Calculated properties

PBEsol on HSE06 geometries gives Li(Al) in w-AlN (charge -1, spin 1/2, about C3v symmetry, nucleus: N with 3 Al at 1.82 to 1.85 Å and 1 Li at 1.95 Å, 3.34 Å from the atom with the most spin, mean of 3 alike) an isotropic part of the nitrogen-14 hyperfine tensor of 2.58 MHz, a ¹⁴N dipolar HFCC A_dip (A∥ = A_iso + 2A_dip) of 3.13 MHz and a Voronoi atomic spin population ρ of 0.064 electrons. HSE06 gives a Ge(Ga)-Mn(Ga) pair in hexagonal GaN (charge +1, spin 2, about C1 symmetry, nucleus: N with 1 Mn at 1.92 Å and 3 Ga at 1.97 Å, 1.92 Å from the atom with the most spin) an isotropic part of the nitrogen-14 hyperfine tensor of -3.68 MHz, a ¹⁴N dipolar HFCC A_dip (A∥ = A_iso + 2A_dip) of -1.82 MHz, a ¹⁴N quadrupole coupling constant e²qQ/h of 1.01 MHz, an electric field gradient asymmetry parameter of 0.05, a Voronoi atomic spin population ρ of -0.090 electrons and a s-projected spin magnetization within the atom's PAW sphere of -0.007 electrons. r2SCAN on HSE06 geometries gives Mg on B's site next to N on B's site in h-BN (P63/mmc) (at the measured lattice, charge +2, spin 1/2, about C1 symmetry, nucleus: N with 2 B at 1.43 Å and 1 Mg at 1.97 Å, with the most spin) (remark: in a test radical the isotropic part was over 25% off the all-electron value) an isotropic part of the nitrogen-14 hyperfine tensor of 52.9 MHz and a ¹⁴N dipolar HFCC A_dip (A∥ = A_iso + 2A_dip) of 31.3 MHz. PBEsol on HSE06 geometries predicts that Pd(Si) in β-Si3N4 (charge -2, spin 1, about Cs symmetry, nucleus: N with 2 Si at 1.65 Å and 1 Pd at 2.06 Å, 2.06 Å from the atom with the most spin) has an isotropic part of the nitrogen-14 hyperfine tensor of 20.0 MHz, a ¹⁴N dipolar HFCC A_dip (A∥ = A_iso + 2A_dip) of 4.62 MHz, a ¹⁴N quadrupole coupling constant e²qQ/h of -2.13 MHz and a Voronoi atomic spin population ρ of 0.194 electrons.